1. monoclinic Sr2EuMgSi2O8 in P2/c, No. 13, temperature: 300: Boltzmann equation in r²SCAN mean width of the phonons, as a share of their frequency, in r2SCAN at 300 K 3.8 %, share of the lattice thermal conductivity that is tunnelling between modes at 300 K by the Boltzmann equation in r2SCAN 45.67 %
2. tetragonal Be4HfN4 in I4/m, No. 87: DFT (r2SCAN) electrons' distance to the next band at their edge 3.34 eV, holes' least distance to the next band, among the states near their edge 0.00 eV, hole mass in the lightest direction 0.89 mₑ, hole mass in the heaviest direction 1.29 mₑ, distance from the holes' edge to the other spin's 0.00 eV, holes' distance to the next band at their edge 0.00 eV
3. D022 TaPt3 in I4/mmm, No. 139, (112)-oriented surface: DFT (r2SCAN) work function 5.2 eV
4. hexagonal BaHg5 in P6/mmm, No. 191: DFT (PBEsol) formation energy -0.4 eV/atom